First-principles data

r²SCAN run on Sr2Mg4Au3In (P-4m2, tetragonal) finished: Sr 4d partial density of states at the Fermi level per eV per Sr atom = 0.83, Au 5d partial density of states at the Fermi level per eV per Au atom = 0.052, In 5s partial density of states at the Fermi level per eV per In atom = 0.063, In 5p partial density of states at the Fermi level per eV per In atom = 0.78
r²SCAN run on Sb4O7 (P-1, triclinic) finished: distance to the convex hull = 44 meV atom⁻¹, E_coh per atom = 4.15 eV/atom, mass density = 6.08 g/cc, energy of formation including the spin-orbit interaction = -1.398 eV/atom
HSE06 run on NaLiTi3O7 (Fmmm, orthorhombic) finished: calculated Eg = 4.30 eV
r²SCAN run on NbNiRu (Amm2) finished: plasma frequency = 3.90 eV, Fermi-surface rms average of vF = 3.27 ×10⁵ m/s, ρλ = 12.3 ×10⁻¹⁶ Ω m², minimum unscreened plasma frequency = 2.62 eV, maximum plasma frequency = 4.63 eV, ρ0λ along the best axis = 8.98 ×10⁻¹⁶ Ω m²
r²SCAN run on Au8In2Sb (P-1) finished: Sb 5s orbital occupancy per atom = 1.8, Sb 5s-band center vs. EF (occupied states) = -9.46 eV, Sb 5p orbital occupancy per atom = 3.5, Sb 5p-band center vs. EF (occupied states) = -3.90 eV
r²SCAN run on Ta2CP (P63/mmc, hexagonal) (remark: metallic, and in good metals electrons carry most of the heat) finished: bulk-to-shear modulus ratio = 1.61, longitudinal elastic wave velocity (vl) = 6.07 km s⁻¹, speed of sound (transverse waves) = 3.54 km s⁻¹, mean sound speed = 3.92 km s⁻¹, θ_Debye = 491 K, κ_min = 1.3 W/mK
r2SCAN with spin–orbit coupling run on K2Tl2SnBr6 (C2/m, monoclinic) finished: valence-band spin-splitting energy = 0.00 meV, VB spin-splitting coefficient α = 0.00 eV Å, spin splitting of the conduction band = 0.00 meV, SOC-induced spin-splitting parameter α (conduction band) = 0.00 eV Å
r²SCAN run on SrErCuS3 (Cmcm) finished: me* = 0.61 m0
r²SCAN run on VRuRh2 (P4/mmm, tetragonal) finished: V 3d partial density of states at the Fermi level per eV per V atom = 0.62, Ru 4d partial density of states at the Fermi level per eV per Ru atom = 1.15, Rh 4d partial density of states at the Fermi level per eV per Rh atom = 0.54
r2SCAN+rVV10 run on CsTl2BiBr6 (R3, rhombohedral) finished: centre of gravity of the occupied Bi 6s states with respect to the top of the valence band = -9.52 eV, Bi 6p orbital occupancy per atom = 2.0, Br 4p orbital occupancy per atom = 5.4, centre of gravity of the occupied Br 4p states with respect to the top of the valence band = -1.54 eV
r²SCAN run on La3Ag4Zn2 (C2/m, monoclinic) finished: La 5d partial density of states at the Fermi level per eV per La atom = 1.26, La 4f partial density of states at the Fermi level per eV per La atom = 0.15, Ag 4d partial density of states at the Fermi level per eV per Ag atom = 0.041, Zn 3d partial density of states at the Fermi level per eV per Zn atom = 0.007
r²SCAN run on YScSi2 (Amm2, orthorhombic) finished: interband ε2 at 0.5 eV = 10, interband ε2 at 0.75 eV = 27, interband ε2 at 1 eV = 21, interband ε2 at 1.25 eV = 15, interband ε2 at 1.5 eV = 12, interband ε2 at 2 eV = 13
r²SCAN run on Au2ZnIn2 (Pmmn, orthorhombic) finished: hyperbolic spectral bandwidth Δ(ħω) = 0.00 eV, mean ε2 over 800–2500 nm (interband only, no Drude term) = 34
r2SCAN shifted to the HSE06 gap run on Sm3IrO7 (Pm, monoclinic) (remark: 4f levels left out) finished: calculated absorption onset energy minus bandgap = 0.04 eV, direct absorption onset at α = 10 μm⁻¹ = 2.41 eV, optical absorption coefficient for vertical transitions at a wavelength of 589 nm = 6.5 per μm, ideal solar conversion efficiency of a 0.5 micron thick PV cell without phonon-assisted absorption = 29.4 %
r2SCAN+U run on SrCr2F6 (C2/m, monoclinic) finished: nearest-neighbour bond length d(Cr–F) = 1.96 Å, nearest-neighbour bond length d(Sr–F) = 2.42 Å
HSE06 run on Tl2PdCr2S6 (C2/m, monoclinic) finished: calculated Eg = 0.87 eV
r²SCAN run on Ag2Au4Zn5 (P2/m, monoclinic) finished: colour parameter L* = 90, CIE a* = -1, CIELAB b* (+ yellow, − blue) = 4, C* (CIELAB color) = 4
r2SCAN+rVV10 run on PtTe5 (Cmmm, orthorhombic) (remark: elastically unstable) finished: elastic tensor component C11 = 98.4 GPa, elastic tensor component C12 = 18.1 GPa, elastic tensor component C13 = 10.1 GPa, elastic tensor component C22 = 30.7 GPa, elastic tensor component C23 = 3.6 GPa, elastic tensor component C33 = 165 GPa
r²SCAN run on TiNb14V (P4/mmm, tetragonal) finished: modulus of elasticity in shear = 34.3 GPa, elastic modulus = 96.1 GPa, Poisson's ratio = 0.40, mass density = 8.18 g/cc, B = 166 GPa, universal elastic anisotropy index = 1.1
r²SCAN run on ordered ScSe0.8S0.2 (Immm, orthorhombic) finished: elastic tensor component C44 = 29.2 GPa, elastic tensor component C55 = 90.8 GPa, elastic tensor component C66 = 29.7 GPa
r2SCAN+rVV10 run on Ca4Bi3 (I-43d, cubic) finished: volume-normalized absorption cross section of a small nanosphere in water (400–700 nm) = 8.2 μm²/μm³, volume-normalized absorption cross section of a small nanosphere in water (700–1350 nm) = 9.8 μm²/μm³
r2SCAN+U run on CsMnPO4 (Pna21, orthorhombic) finished: c-axis hole effective mass = 3.2 m0, a-axis hole mass mh,a = 30 m0
r2SCAN+U run on Cs4CuGe2O7 (P-1, triclinic) finished: nearest-neighbour bond length d(Ge–O) = 1.72 Å, nearest-neighbour bond length d(Cu–O) = 1.97 Å, nearest-neighbour bond length d(Cs–O) = 2.95 Å
GW (G₀W₀@r2SCAN) run on Ba2GeSe4 (P21/m, monoclinic) finished: calculated smallest valence-to-conduction band separation at the same k-point = 2.94 eV, Z factor at the valence band edge = 0.78, quasiparticle residue at the bottom of the conduction band = 0.80, calculated Eg (with SOC) = 2.89 eV, calculated spin-orbit-corrected direct band-gap energy = 2.89 eV
r2SCAN+U run on Am2TaVO6 (P21/c, monoclinic) finished: mean atoms-in-molecules (AIM) basin volume for Am = 18.0 Å^3, mean atoms-in-molecules (AIM) basin volume for Ta = 8.9 Å^3, mean atoms-in-molecules (AIM) basin volume for V = 9.3 Å^3, mean atoms-in-molecules (AIM) basin volume for O = 12.1 Å^3
r²SCAN run on Ca2MnIr3Si4 (P-4m2, tetragonal) finished: volume = 16.8 Å^3/atom
r²SCAN run on ordered Zr0.5Ti0.5Zn2 (F-43m, cubic) finished: bulk modulus = 116 GPa
r²SCAN run on Sc2Rh5ZnB2 (P4/mbm, tetragonal) finished: elastic tensor component C11 = 310 GPa, elastic tensor component C12 = 150 GPa, elastic tensor component C13 = 155 GPa, elastic tensor component C33 = 303 GPa, elastic tensor component C44 = 95.5 GPa, elastic tensor component C66 = 110 GPa
r2SCAN+rVV10 run on Ba2SnAsP (P21/m, monoclinic) finished: calculated Eg = 0.19 eV
r2SCAN+rVV10 run on AcBrClF (R3m, rhombohedral) finished: avg. Bader charge (Ac) = 2.33 e, avg. Bader charge (Br) = -0.72 e, avg. Bader charge (Cl) = -0.76 e, avg. Bader charge (F) = -0.85 e
r²SCAN run on Cr3FeP4 (Pm, monoclinic) finished: logarithmic derivative of the magnetic moment with respect to volume = 1.52, B = 111 GPa
r2SCAN+U+rVV10 run on FeCrO2Br2 (Pmm2, orthorhombic) finished: net magnetic moment μ = 0.50 Bohr magnetons per atom